[HSE06] HfSiO₄ [I4₁/amd], P_Si–Ti_Hf complex, charge -1, spin 1, about Cs symmetry, nucleus: Si with 4 O at 1.60 to 1.63 Å, 3.51 Å from the atom with the most spin (remark: the isotropic part lacks core polarization): smallest-magnitude principal value of the ²⁹Si hyperfine tensor = -3.70 MHz, ²⁹Si A-tensor principal component of second-largest magnitude = -4.39 MHz, largest-magnitude principal value of the ²⁹Si hyperfine tensor = -5.17 MHz
[HSE06] 4H-SiC [P6₃mc], As_Si–F_C complex, 4H polytype, charge +1, spin 1/2, on the hexagonal site of Si and the quasi-cubic site of C, about C1 symmetry, nucleus: Si with 4 C at 1.88 to 1.90 Å, 2.96 Å from the atom with the most spin (remark: the isotropic part lacks core polarization): smallest-magnitude principal value of the ²⁹Si hyperfine tensor = -24.9 MHz, ²⁹Si A-tensor principal component of second-largest magnitude = -26.0 MHz, largest-magnitude principal value of the ²⁹Si hyperfine tensor = -31.4 MHz